transition-state theory on optB88-vdW//r²SCAN+rVV10 (no better than guessing on published processes) run on H-Si(100) (2×1, singly terminated dimer atoms) relative to a-SiO2 at a surface OH coverage of 4.1 nm⁻², initial uptake of MoCl5 after the inhibitor butylphosphonic acid (100 Pa; a full layer wherever it stays), partial pressure of the precursor: 10 Pa (remark: r2SCAN+rVV10 missed its lab check on sticking probabilities; first steps on ideal surfaces, not a film's selectivity; one patch of a glass that a learned potential made; the slab has a lower form; this approach missed its lab check on selectivity; uptake on SiO2 is rough) finished: uptake-rate ratio of hydrogen-passivated silicon to SiO2 at 250 °C (log10 scale) = -19.1, uptake-rate ratio of hydrogen-passivated silicon to SiO2 at 400 °C (log10 scale) = -14.8, uptake-rate ratio of hydrogen-passivated silicon to SiO2 at 550 °C (log10 scale) = -12.0